First-principles data

- face-centered cubic platinum, (111) slab, slab thickness = 9.2 Å: PW91 (remark: doubtful: it includes the strain energy of another functional's geometry) surface formation energy 1.42 J m-2; vs experiment: Pt (Fm-3m): mean surface energy = 2.28 J/m² (solid at melting point)
- elemental gallium (Ga) (Cmce, No. 64), (001) slab, slab thickness = 9.0 Å: rSCAN (remark: doubtful: it includes the strain energy of another functional's geometry) surface formation energy 0.73 J m-2; vs experiment: Ga (Cmce): mean surface energy = 0.767 J/m² (283 to 293 K)
- rock-salt ZnO (Fm-3m), (110) surface, 9.2 Å film: PBEsol (remark: doubtful: it includes the strain energy of another functional's geometry) surface formation energy 1.59 J m-2
- WZ aluminium arsenide, (10-10) slab, slab thickness = 17.4 Å: PBE surface formation energy 0.62 J m-2
- B2 ruthenium monoaluminide (Pm-3m, No. 221), (110) slab, slab thickness = 8.4 Å: SevenNet-0 (machine-learned potential) surface formation energy 2.34 J m-2
- CdMgS₅Zn₃ (R3m, No. 160), (11-20) slab, slab thickness = 5.8 Å: WC (remark: doubtful: it includes the strain energy of another functional's geometry) surface formation energy 0.57 J m-2
- Ag₂GeS₃ (Cmc2₁, No. 36), (010) slab, slab thickness = 10.4 Å: PBEsol surface formation energy 0.27 J m-2
- Ag₂CuSn (Pmn2₁, No. 31), (100) slab, slab thickness = 6.9 Å: SevenNet-0 (machine-learned potential) surface formation energy 0.61 J m-2